Relaxed structures from a DFT study of O on As's site at the coherent twin boundary on (111) in BAs (F-43m); a rotation twin

They can include metastable forms, forms that only their symmetry keeps from distorting, and reference structures, such as a clean host or a free molecule. Many lattices were held, and may come from another functional. Learned potentials proposed many of the starting structures, and made any amorphous part.

A periodic cell with the fault and a point defect at one site (143 As, 144 B and 1 O atoms, charge +1), relaxed in r2SCAN:
288
Lattice="10.1538 -5.8623 0 0 11.7246 0 0 0 33.2042" pbc="T T T"
As 8.459 -2.933 2.051
As 3.383 -0.002 2.05
As 6.767 -0.002 2.05
As 10.152 -0.001 2.05
As 1.69 2.93 2.05
As 5.075 2.93 2.05
As 8.46 2.93 2.051
As 3.383 5.861 2.05
As 6.767 5.861 2.05
As 10.152 5.861 2.05
As 1.69 8.792 2.051
As 5.075 8.792 2.05
B 10.152 -3.91 2.74
B 5.075 -0.979 2.74
B 8.459 -0.978 2.74
B 3.383 1.953 2.739
B 6.768 1.953 2.74
B 10.152 1.953 2.741
B 1.69 4.884 2.74
B 5.075 4.884 2.74
B 8.46 4.884 2.74
B 3.383 7.815 2.74
B 6.767 7.815 2.741
B 1.69 10.746 2.74
As 10.152 -3.91 4.812
As 5.075 -0.98 4.812
As 8.459 -0.979 4.812
As 3.383 1.952 4.811
As 6.768 1.952 4.812
As 10.152 1.952 4.813
As 1.69 4.884 4.812
As 5.076 4.884 4.812
As 8.461 4.884 4.812
As 3.383 7.814 4.812
As 6.767 7.815 4.813
As 1.691 10.745 4.812
B 6.767 -1.956 5.503
B 10.152 -1.956 5.502
B 1.691 0.975 5.501
B 5.075 0.975 5.5
B 8.46 0.975 5.502
B 3.383 3.906 5.5
B 6.768 3.907 5.501
B 10.153 3.906 5.502
B 1.691 6.837 5.503
B 5.075 6.838 5.503
B 8.46 6.838 5.502
B 3.383 9.768 5.502
As 6.767 -1.957 7.574
As 10.15 -1.955 7.573
As 1.69 0.974 7.571
As 5.076 0.974 7.57
As 8.461 0.975 7.574
As 3.383 3.907 7.57
As 6.77 3.907 7.57
As 1.69 6.837 7.574
As 5.076 6.838 7.574
As 8.459 6.838 7.573
As -0.001 9.767 7.573
As 3.383 9.766 7.573
B 8.46 -2.933 8.268
B 3.383 -0.003 8.26
B 6.767 -0.002 8.262
B 10.152 -0.002 8.268
B 1.69 2.93 8.26
B 5.077 2.93 8.256
B 8.461 2.929 8.265
B 3.383 5.859 8.262
B 6.768 5.861 8.265
B 10.152 5.86 8.261
B 1.691 8.791 8.268
B 5.075 8.791 8.268
As 5.082 2.933 10.348
As 8.459 -2.932 10.363
As 3.382 -0.007 10.354
As 6.773 -0.005 10.359
As 1.687 2.931 10.354
As 8.462 2.928 10.358
As -0.001 5.86 10.363
As 3.384 5.866 10.359
As 6.768 5.862 10.358
As 10.146 5.856 10.357
As 1.691 8.789 10.363
As 5.075 8.792 10.363
B 1.689 0.974 11.03
B 5.074 0.98 11.029
B 3.387 3.902 11.028
B 6.765 -1.955 11.064
B 10.15 -1.956 11.061
B 8.461 0.976 11.06
B 6.772 3.908 11.051
B 10.152 3.903 11.06
B 1.691 6.834 11.064
B 5.077 6.837 11.06
B 8.458 6.838 11.06
B 3.383 9.766 11.061
As 10.153 -1.958 13.131
As 6.765 -1.949 13.135
As 1.663 0.959 13.123
As 5.1 0.966 13.124
As 8.467 0.974 13.129
As 3.388 3.932 13.124
As 6.779 3.912 13.118
As 1.695 6.831 13.135
As 5.078 6.843 13.129
As 8.458 6.839 13.129
As 0 9.766 13.129
As 3.382 9.769 13.131
B 3.379 1.949 13.477
B 6.768 -3.903 13.825
B 10.145 -3.906 13.827
B 5.066 -0.973 13.831
B 8.461 -0.979 13.826
B 6.776 1.97 13.814
B 1.691 4.872 13.831
B 5.095 4.881 13.813
B 8.464 4.885 13.822
B 0.005 7.811 13.825
B 3.384 7.814 13.826
B 1.691 10.737 13.827
As 6.757 -3.869 15.895
As 1.67 -0.954 15.898
As 8.467 -0.985 15.896
As 5.002 -0.85 15.898
As 0.01 1.922 15.897
As 6.787 1.936 15.885
As 1.765 4.755 15.898
As 5.071 4.908 15.885
As 8.452 4.879 15.894
As 0.028 7.785 15.895
As 3.382 7.824 15.896
O 2.976 1.717 16.211
B 5.042 -2.863 16.586
B 8.478 -2.933 16.591
B 6.764 -0.003 16.592
B 3.214 0.306 16.585
B 1.873 2.629 16.585
B 8.49 2.929 16.597
B 0.042 5.796 16.586
B 10.123 5.843 16.586
B 3.38 5.857 16.591
B 6.782 5.886 16.598
B 1.7 8.807 16.591
B 5.363 3.095 16.711
As 5.071 -2.915 18.656
As 8.467 -2.931 18.66
As 3.362 0.033 18.666
As 6.77 0 18.661
As 1.71 2.894 18.667
As 5.074 2.929 18.691
As 8.472 2.925 18.665
As 0.012 5.848 18.656
As 3.385 5.862 18.661
As 6.769 5.874 18.666
As 10.15 5.86 18.667
As 1.695 8.797 18.66
B 6.771 -1.954 19.349
B 3.382 -1.937 19.34
B 8.468 0.968 19.348
B 0.014 3.896 19.34
B 1.694 6.84 19.349
B 5.073 6.849 19.348
B 8.465 -4.881 19.357
B 1.683 0.971 19.401
B 5.078 0.969 19.357
B 3.379 3.912 19.357
B 6.797 3.924 19.361
B 0.006 9.771 19.357
As 8.461 -4.883 21.43
As 6.771 -1.954 21.423
As 3.383 -1.946 21.419
As 5.077 0.979 21.429
As 8.466 0.974 21.422
As 0.006 3.903 21.419
As 3.387 3.907 21.429
As 6.772 3.91 21.433
As 1.694 6.84 21.423
As 5.076 6.844 21.422
As 0.002 9.769 21.429
As 1.683 0.972 21.452
B 6.768 -3.907 22.115
B 10.151 -3.907 22.126
B 5.078 -0.977 22.112
B 8.466 -0.98 22.109
B 3.383 1.953 22.12
B 6.772 1.953 22.114
B 1.693 4.886 22.112
B 5.077 4.888 22.114
B 8.467 4.888 22.117
B 0.001 7.815 22.114
B 3.384 7.822 22.109
B 1.692 10.744 22.126
As 6.768 -3.907 24.186
As 10.15 -3.906 24.193
As 5.077 -0.976 24.184
As 8.463 -0.978 24.183
As 3.385 1.955 24.189
As 6.771 1.954 24.186
As 1.693 4.885 24.184
As 5.077 4.887 24.186
As 8.461 4.886 24.188
As 0 7.815 24.186
As 3.384 7.819 24.183
As 1.692 10.744 24.193
B 5.076 -2.931 24.875
B 8.459 -2.93 24.879
B 0 0 24.879
B 3.385 -0.001 24.877
B 6.77 -0.001 24.873
B 1.692 2.932 24.877
B 5.077 2.932 24.876
B 8.462 2.931 24.876
B 0 5.862 24.875
B 3.384 5.864 24.873
B 6.769 5.863 24.876
B 1.692 8.791 24.879
As 10.152 -5.863 26.971
As 5.075 -2.931 26.969
As 8.459 -2.93 26.971
As 3.384 0 26.97
As 6.768 0 26.968
As 10.153 -0.001 26.969
As 1.691 2.932 26.97
As 5.076 2.931 26.97
As 8.461 2.931 26.97
As 3.384 5.863 26.968
As 6.768 5.863 26.97
As 1.691 8.792 26.971
B 6.767 -3.908 27.664
B 10.152 -3.908 27.664
B 1.691 -0.978 27.664
B 5.076 -0.977 27.663
B 8.46 -0.977 27.664
B 3.384 1.954 27.664
B 6.769 1.954 27.663
B 10.153 1.953 27.664
B 1.692 4.886 27.663
B 5.076 4.886 27.663
B 8.46 4.885 27.664
B 3.384 7.816 27.664
As 10.152 -3.908 29.733
As 5.075 -0.977 29.732
As 8.46 -0.977 29.732
As 3.383 1.954 29.732
As 6.767 1.954 29.732
As 10.152 1.953 29.733
As 1.691 4.885 29.732
As 5.075 4.885 29.732
As 8.459 4.885 29.733
As 3.383 7.816 29.732
As 6.767 7.816 29.733
As 1.691 10.747 29.733
B 6.768 -1.954 30.421
B 10.152 -1.954 30.421
B 1.691 0.977 30.421
B 5.075 0.977 30.421
B 8.46 0.977 30.421
B 3.383 3.908 30.421
B 6.767 3.908 30.421
B 10.152 3.908 30.421
B 1.691 6.839 30.421
B 5.075 6.839 30.422
B 8.46 6.839 30.421
B 3.383 9.77 30.421
As 6.767 -1.955 32.493
As 10.152 -1.955 32.493
As 1.69 0.976 32.493
As 5.075 0.976 32.493
As 8.459 0.976 32.493
As 3.382 3.907 32.493
As 6.767 3.907 32.493
As 10.152 3.907 32.493
As 1.69 6.838 32.493
As 5.075 6.838 32.493
As 8.459 6.838 32.493
As 3.383 9.769 32.493
B 8.459 -2.932 33.183
B 3.383 -0.001 33.182
B 6.767 -0.001 33.183
B 10.152 -0.001 33.183
B 1.69 2.93 33.182
B 5.075 2.93 33.182
B 8.46 2.93 33.183
B 3.382 5.861 33.183
B 6.767 5.861 33.183
B 10.152 5.861 33.182
B 1.69 8.792 33.183
B 5.075 8.792 33.183

A periodic cell with the fault and a point defect at one site (143 As, 144 B and 1 O atoms, charge +1), relaxed in r2SCAN:
288
Lattice="10.1538 -5.8623 0 0 11.7246 0 0 0 33.2042" pbc="T T T"
As 8.491 -3.031 2.055
As 5.062 -2.922 2.056
As 3.283 0.026 2.056
As 6.769 0.001 2.055
As 1.663 2.831 2.055
As 5.091 2.94 2.056
As 8.534 3.008 2.056
As 0 5.846 2.056
As 3.385 5.863 2.055
As 6.871 5.888 2.056
As 1.62 8.87 2.056
O 0 0.001 2.487
B 6.759 -3.901 2.747
B 5.024 -0.968 2.749
B 8.481 -1.027 2.749
B 3.395 1.961 2.747
B 6.804 1.997 2.749
B 1.673 4.835 2.749
B 5.131 4.894 2.749
B 0 7.805 2.747
B 3.351 7.859 2.749
B 1.428 -0.824 2.774
B 0 1.648 2.774
B 8.727 5.04 2.774
As 6.77 -3.908 4.823
As 1.663 -0.959 4.841
As 5.067 -0.972 4.817
As 8.462 -0.987 4.817
As 0 1.92 4.841
As 3.384 1.955 4.823
As 6.778 1.961 4.817
As 1.692 4.875 4.817
As 5.087 4.891 4.817
As 8.492 4.903 4.841
As 0 7.817 4.823
As 3.376 7.823 4.817
B 8.458 -4.882 5.543
B 6.764 -1.954 5.505
B 3.375 -1.948 5.497
B 1.697 0.98 5.543
B 5.079 0.982 5.505
B 8.464 0.973 5.505
B 0 3.897 5.497
B 3.39 3.909 5.505
B 6.78 3.915 5.497
B 1.69 6.836 5.505
B 5.075 6.845 5.505
B 0 9.767 5.543
As 8.458 -4.882 7.601
As 6.766 -1.952 7.579
As 3.377 -1.949 7.577
As 1.696 0.98 7.602
As 5.08 0.98 7.579
As 8.462 0.975 7.579
As 0 3.9 7.577
As 3.388 3.91 7.579
As 6.777 3.913 7.577
As 1.692 6.837 7.579
As 5.074 6.842 7.579
As 0 9.767 7.601
B 5.073 -2.928 8.266
B 8.459 -2.928 8.276
B 0 0.001 8.283
B 3.388 0.002 8.276
B 6.769 0.001 8.27
B 1.695 2.934 8.276
B 5.081 2.934 8.266
B 8.461 2.929 8.276
B 0 5.859 8.266
B 3.385 5.863 8.27
B 6.766 5.864 8.276
B 1.693 8.791 8.276
As 5.076 -2.93 10.362
As 8.461 -2.928 10.368
As 0 0.001 10.373
As 3.387 0 10.368
As 6.77 0.001 10.364
As 1.693 2.934 10.368
As 5.079 2.933 10.362
As 8.46 2.93 10.368
As 0 5.861 10.363
As 3.385 5.863 10.364
As 6.767 5.863 10.368
As 1.694 8.792 10.368
B 8.46 -4.884 11.061
B 3.385 -1.954 11.061
B 6.768 -1.953 11.059
B 1.694 0.979 11.061
B 5.078 0.979 11.059
B 8.462 0.976 11.059
B 0 3.91 11.061
B 3.386 3.91 11.059
B 6.769 3.908 11.061
B 1.692 6.838 11.059
B 5.076 6.841 11.059
B 0 9.769 11.061
As 8.461 -4.884 13.13
As 3.385 -1.954 13.129
As 6.769 -1.953 13.128
As 1.693 0.978 13.13
As 5.078 0.978 13.128
As 8.462 0.976 13.128
As 0.001 3.909 13.129
As 3.386 3.909 13.128
As 6.769 3.908 13.129
As 1.693 6.839 13.128
As 5.077 6.84 13.128
As 0 9.77 13.13
B 6.769 -3.907 13.817
B 1.693 -0.977 13.817
B 5.077 -0.976 13.817
B 8.462 -0.977 13.817
B 0 1.955 13.817
B 3.386 1.955 13.817
B 6.77 1.954 13.817
B 1.693 4.885 13.817
B 5.077 4.886 13.817
B 8.462 4.886 13.817
B 0 7.816 13.817
B 3.385 7.817 13.817
As 6.77 -3.908 15.889
As 1.693 -0.977 15.889
As 5.077 -0.977 15.889
As 8.462 -0.977 15.889
As 0.001 1.954 15.889
As 3.386 1.954 15.889
As 6.77 1.954 15.889
As 1.693 4.885 15.889
As 5.078 4.886 15.889
As 8.462 4.885 15.889
As 0.001 7.816 15.889
As 3.385 7.816 15.889
B 5.077 -2.931 16.578
B 8.462 -2.931 16.579
B 0 0 16.578
B 3.385 0 16.578
B 6.77 0 16.578
B 1.693 2.931 16.579
B 5.078 2.931 16.578
B 8.462 2.931 16.578
B 0 5.862 16.578
B 3.385 5.862 16.578
B 6.77 5.863 16.578
B 1.693 8.793 16.578
As 6.77 0 18.65
As 3.385 5.862 18.65
As 5.077 -2.931 18.65
As 8.462 -2.931 18.651
As 0.001 0 18.65
As 3.385 0 18.65
As 1.693 2.931 18.651
As 5.078 2.931 18.65
As 8.462 2.931 18.65
As 0.001 5.862 18.65
As 6.77 5.862 18.65
As 1.693 8.793 18.65
B 8.462 -4.885 19.34
B 3.385 -1.954 19.34
B 6.77 -1.954 19.34
B 1.693 0.977 19.34
B 5.077 0.977 19.34
B 8.462 0.977 19.34
B 0 3.908 19.34
B 3.385 3.908 19.34
B 6.77 3.908 19.34
B 1.693 6.839 19.34
B 5.077 6.839 19.34
B 0 9.771 19.34
As 8.462 -4.885 21.412
As 3.385 -1.954 21.412
As 6.77 -1.954 21.411
As 1.693 0.977 21.412
As 5.078 0.977 21.411
As 8.462 0.977 21.411
As 0.001 3.908 21.412
As 3.385 3.908 21.411
As 6.77 3.908 21.412
As 1.693 6.839 21.411
As 5.077 6.839 21.411
As 0.001 9.77 21.412
B 6.769 -3.908 22.101
B 1.693 -0.977 22.101
B 5.077 -0.977 22.101
B 8.462 -0.977 22.101
B 0 1.954 22.101
B 3.385 1.954 22.101
B 6.769 1.954 22.101
B 1.693 4.885 22.101
B 5.077 4.885 22.101
B 8.462 4.885 22.101
B 0 7.816 22.101
B 3.385 7.816 22.101
As 6.769 -3.908 24.171
As 1.693 -0.978 24.172
As 5.078 -0.977 24.172
As 8.462 -0.977 24.172
As 0 1.955 24.172
As 3.386 1.954 24.171
As 6.769 1.953 24.172
As 1.693 4.885 24.172
As 5.077 4.885 24.172
As 8.461 4.884 24.172
As 0 7.815 24.171
As 3.385 7.815 24.172
B 5.077 -2.931 24.864
B 8.461 -2.931 24.862
B 0 0 24.861
B 3.386 0 24.862
B 6.769 -0.001 24.865
B 1.694 2.931 24.862
B 5.078 2.931 24.864
B 8.462 2.929 24.862
B 0 5.861 24.864
B 3.385 5.862 24.865
B 6.768 5.862 24.862
B 1.693 8.792 24.862
As 5.076 -2.931 26.958
As 8.46 -2.929 26.955
As 0 0 26.954
As 3.388 0 26.955
As 6.769 0 26.96
As 1.695 2.934 26.955
As 5.079 2.932 26.959
As 8.461 2.928 26.955
As 0 5.86 26.959
As 3.385 5.862 26.96
As 6.766 5.863 26.955
As 1.694 8.79 26.955
B 6.769 -3.908 27.65
B 1.696 -0.979 27.642
B 0 1.957 27.642
B 3.385 1.954 27.65
B 8.459 4.883 27.642
B 0 7.816 27.65
B 5.079 -0.977 27.658
B 8.461 -0.976 27.658
B 6.769 1.953 27.658
B 1.693 4.886 27.658
B 5.076 4.885 27.658
B 3.386 7.815 27.658
As 6.761 -3.903 29.72
As 1.7 -0.981 29.708
As 5.078 -0.977 29.728
As 8.461 -0.976 29.728
As 0 1.962 29.708
As 3.393 1.959 29.72
As 6.769 1.953 29.728
As 1.693 4.886 29.728
As 5.076 4.885 29.728
As 8.455 4.881 29.708
As 0 7.807 29.72
As 3.385 7.815 29.728
B 8.464 -4.886 30.369
B 3.387 -1.955 30.418
B 6.772 -1.954 30.424
B 1.691 0.976 30.37
B 5.076 0.975 30.424
B 8.461 0.979 30.424
B 0 3.911 30.418
B 3.383 3.908 30.424
B 6.767 3.907 30.418
B 1.694 6.841 30.424
B 5.078 6.837 30.424
B 0 9.773 30.37
As 8.44 -4.872 32.467
As 3.385 -1.954 32.491
As 6.771 -1.955 32.5
As 1.715 0.99 32.468
As 5.075 0.977 32.5
As 8.462 0.98 32.5
As 0 3.908 32.491
As 3.383 3.907 32.5
As 6.77 3.909 32.491
As 1.691 6.841 32.5
As 5.079 6.839 32.5
As 0 9.745 32.468
B 0 0 32.786
B 5.076 -2.93 33.19
B 8.472 -2.936 33.186
B 3.375 -0.006 33.187
B 6.769 0 33.191
B 1.683 2.927 33.187
B 5.079 2.932 33.19
B 8.461 2.943 33.187
B 0 5.861 33.19
B 3.385 5.863 33.191
B 6.779 5.856 33.187
B 1.693 8.805 33.187

A periodic cell with the fault and a point defect at one site (143 As, 144 B and 1 O atoms, charge +1), relaxed in r2SCAN:
288
Lattice="10.1538 -5.8623 0 0 11.7246 0 0 0 33.2042" pbc="T T T"
B 0.116 0.067 0.263
O 0.358 0.208 1.913
As 8.502 -3.028 2.032
As 3.378 0.026 2.028
As 6.769 -0.039 2.046
As 10.149 -0.007 2.049
As 1.711 2.913 2.028
As 5.073 2.93 2.048
As 3.35 5.883 2.046
As 5.068 8.794 2.049
As 1.629 8.878 2.032
As 8.448 2.895 2.051
As 6.73 5.87 2.051
B 1.527 -0.762 2.592
B 0.103 1.704 2.592
B 5.052 -0.986 2.745
B 8.483 -1.032 2.744
B 3.395 1.96 2.738
B 1.671 4.869 2.744
B 3.347 7.863 2.744
B 6.736 1.919 2.761
B 10.145 1.954 2.751
B 5.029 4.875 2.761
B 6.765 7.81 2.751
B 8.124 4.691 2.881
As 10.152 -3.993 4.735
As 1.617 -0.934 4.736
As 5.051 -0.986 4.807
As 8.448 -1.002 4.805
As 3.371 1.947 4.811
As 6.748 1.928 4.823
As 10.137 1.943 4.814
As 1.671 4.869 4.806
As 5.044 4.881 4.823
As 8.433 4.87 4.848
As 3.356 7.818 4.805
As 6.751 7.809 4.814
B 6.747 -1.963 5.501
B 10.136 -2.001 5.452
B 1.677 0.969 5.509
B 5.052 0.961 5.51
B 8.449 0.957 5.502
B 3.357 3.896 5.51
B 6.711 3.875 5.52
B 10.135 3.896 5.494
B 1.673 6.826 5.501
B 5.053 6.839 5.502
B 8.441 6.83 5.494
B 3.334 9.779 5.452
As 10.137 -1.987 7.546
As 3.347 9.774 7.546
As 6.749 -1.963 7.57
As 1.676 0.969 7.575
As 5.058 0.965 7.578
As 8.446 0.962 7.572
As 3.364 3.899 7.578
As 6.748 3.897 7.587
As 10.138 3.902 7.57
As 1.674 6.827 7.57
As 5.055 6.834 7.572
As 8.448 6.83 7.57
B 10.138 -0.023 8.248
B 5.049 8.792 8.248
B 8.443 -2.943 8.258
B 3.363 -0.009 8.265
B 6.752 -0.01 8.265
B 1.673 2.918 8.265
B 5.053 2.918 8.27
B 8.447 2.919 8.262
B 3.366 5.854 8.265
B 6.751 5.857 8.261
B 10.139 5.855 8.264
B 1.672 8.784 8.258
As 8.448 -2.939 10.355
As 3.369 -0.009 10.36
As 6.756 -0.008 10.359
As 10.141 -0.015 10.35
As 1.677 2.923 10.359
As 5.062 2.923 10.364
As 8.449 2.923 10.358
As 3.371 5.855 10.359
As 6.756 5.857 10.358
As 10.14 5.855 10.36
As 1.678 8.786 10.355
As 5.057 8.79 10.35
B 6.754 -1.962 11.049
B 8.45 0.968 11.05
B 1.677 6.831 11.049
B 5.063 6.836 11.05
B 10.139 -1.963 11.054
B 1.678 0.97 11.055
B 5.063 0.968 11.055
B 3.369 3.901 11.055
B 6.756 3.901 11.053
B 10.141 3.901 11.053
B 8.448 6.833 11.053
B 3.369 9.764 11.054
As 6.759 -1.961 13.123
As 10.143 -1.96 13.125
As 1.683 0.972 13.126
As 5.067 0.971 13.126
As 8.453 0.971 13.123
As 3.374 3.903 13.126
As 6.76 3.903 13.125
As 10.144 3.903 13.125
As 1.681 6.834 13.123
As 5.067 6.836 13.123
As 8.452 6.834 13.125
As 3.374 9.765 13.125
B 10.145 -3.913 13.816
B 5.068 -0.983 13.815
B 8.452 -0.983 13.814
B 3.375 1.949 13.816
B 6.761 1.949 13.814
B 10.145 1.949 13.815
B 1.682 4.881 13.815
B 5.068 4.881 13.814
B 8.453 4.88 13.815
B 3.375 7.811 13.814
B 6.76 7.811 13.815
B 1.683 10.742 13.816
As 10.148 -3.912 15.891
As 5.071 -0.981 15.89
As 8.455 -0.981 15.89
As 3.379 1.951 15.891
As 6.764 1.95 15.89
As 10.148 1.951 15.89
As 1.686 4.882 15.89
As 5.071 4.882 15.89
As 8.456 4.882 15.89
As 3.379 7.813 15.89
As 6.764 7.813 15.89
As 1.687 10.744 15.891
B 8.456 -2.934 16.581
B 3.38 -0.003 16.581
B 6.764 -0.003 16.581
B 10.149 -0.003 16.581
B 1.687 2.928 16.581
B 5.072 2.928 16.581
B 8.457 2.928 16.581
B 3.38 5.859 16.581
B 6.764 5.859 16.581
B 10.149 5.859 16.582
B 1.687 8.79 16.581
B 5.072 8.79 16.581
As 8.46 -2.932 18.657
As 3.384 -0.001 18.657
As 6.768 -0.001 18.657
As 10.153 -0.001 18.657
As 1.691 2.93 18.657
As 5.076 2.93 18.657
As 8.461 2.93 18.656
As 3.384 5.861 18.657
As 6.768 5.861 18.656
As 1.691 8.792 18.656
As 5.076 8.792 18.656
As -0.001 11.724 18.656
B 8.461 -4.886 19.347
B 3.384 -1.955 19.348
B 6.769 -1.955 19.348
B 1.692 0.976 19.348
B 5.077 0.976 19.348
B 8.461 0.976 19.348
B -0.001 3.908 19.348
B 3.384 3.908 19.348
B 6.769 3.908 19.347
B 1.692 6.839 19.348
B 5.076 6.839 19.348
B 0 9.77 19.347
As 8.465 -4.884 21.422
As 3.388 -1.953 21.422
As 6.773 -1.953 21.423
As 1.696 0.978 21.422
As 5.081 0.978 21.423
As 8.465 0.978 21.423
As 0.004 3.91 21.423
As 3.388 3.91 21.423
As 6.773 3.91 21.422
As 1.696 6.841 21.423
As 5.081 6.841 21.423
As 0.004 9.772 21.422
B 6.774 -3.907 22.114
B 1.696 -0.975 22.114
B 5.081 -0.976 22.115
B 8.466 -0.975 22.115
B 0.004 1.956 22.113
B 3.388 1.956 22.114
B 6.774 1.956 22.114
B 1.696 4.887 22.115
B 5.082 4.887 22.114
B 8.466 4.887 22.113
B 0.004 7.818 22.114
B 3.389 7.819 22.115
As 6.779 -3.905 24.187
As 1.7 -0.973 24.187
As 5.085 -0.975 24.189
As 8.47 -0.973 24.189
As 0.008 1.958 24.187
As 3.392 1.958 24.187
As 6.778 1.959 24.187
As 1.699 4.89 24.189
As 5.086 4.889 24.187
As 8.47 4.889 24.187
As 0.008 7.822 24.187
As 3.394 7.821 24.189
B 5.089 -2.929 24.884
B 8.471 -2.927 24.881
B 0.008 0.004 24.88
B 3.392 0.003 24.88
B 6.778 0.004 24.879
B 1.7 2.935 24.88
B 5.084 2.935 24.879
B 8.471 2.937 24.881
B 0.008 5.871 24.884
B 3.393 5.866 24.879
B 6.78 5.867 24.881
B 1.701 8.798 24.881
As 5.096 -2.929 26.983
As 8.476 -2.925 26.978
As 0.012 0.007 26.975
As 3.395 0.005 26.976
As 6.782 0.007 26.973
As 1.703 2.937 26.976
As 5.088 2.937 26.975
As 8.475 2.941 26.978
As 0.012 5.876 26.983
As 3.397 5.869 26.973
As 6.785 5.868 26.978
As 1.706 8.802 26.978
B 6.794 -3.907 27.686
B 1.702 -0.969 27.676
B 5.09 -0.971 27.67
B 8.475 -0.968 27.671
B 0.012 1.958 27.676
B 3.394 1.959 27.673
B 6.783 1.962 27.668
B 1.705 4.893 27.67
B 5.091 4.893 27.668
B 8.478 4.894 27.678
B 0.014 7.837 27.686
B 3.399 7.823 27.671
As 1.706 -0.965 29.749
As 5.093 -0.971 29.736
As 8.477 -0.966 29.739
As 0.018 1.96 29.749
As 3.398 1.962 29.744
As 6.786 1.964 29.734
As 1.706 4.896 29.736
As 5.094 4.895 29.734
As 3.402 7.825 29.739
As 6.801 -3.908 29.768
As 8.481 4.896 29.754
As 0.016 7.844 29.768
B 3.4 -1.946 30.428
B 6.786 -1.946 30.43
B 1.701 0.982 30.441
B 5.097 0.986 30.422
B 8.477 0.99 30.431
B 0.015 3.917 30.428
B 3.402 3.921 30.422
B 6.785 3.917 30.427
B 1.708 6.85 30.43
B 5.096 6.846 30.431
B 8.509 -4.895 30.48
B 0.015 9.816 30.48
As 3.397 -1.944 32.496
As 6.782 -1.947 32.496
As 1.728 0.998 32.521
As 5.104 0.987 32.488
As 8.478 0.987 32.499
As 0.015 3.914 32.496
As 3.407 3.927 32.488
As 6.781 3.915 32.496
As 1.704 6.847 32.496
As 5.093 6.85 32.499
As 8.519 -4.893 32.596
As 0.022 9.825 32.596
B 5.088 -2.922 33.186
B 8.468 -2.924 33.186
B 3.42 0.017 33.175
B 6.786 0.005 33.185
B 5.09 2.939 33.183
B 8.467 2.946 33.194
B 1.724 2.954 33.175
B 0.013 5.867 33.186
B 3.397 5.875 33.185
B 6.785 5.86 33.194
B 1.702 8.796 33.187
